DFT results

| Formula | Space group | Case | Theory | Remark | Spin-up minus spin-down p occupation in the atom's PAW sphere [electrons] |
|---|---|---|---|---|---|
| alpha-Al₂O₃ | - | H at an interstitial site next to C incorporated on the Al sublattice, charge -1, spin 1/2, about C1 symmetry, nucleus: O with 1 C at 1.42 Å and 3 Al at 1.93 to 2.02 Å, 1.42 Å from the atom with the most spin | DFT-HSE06 | this charge is never the stable one | 0.034 |
| alpha-quartz SiO₂ | P3₂21 | F at an interstitial site next to As incorporated on the Si sublattice, charge +1, spin 1/2, about C1 symmetry, nucleus: O with 1 As at 1.68 Å and 1 Si at 1.68 Å, 2.38 Å from the atom with the most spin | DFT-HSE06 | - | 0.034 |